First-principles data

Q: What does DFT (PBEsol) give for SiO2 in P6222?
A: The ΔE relative to Cc is 6.93 meV per atom.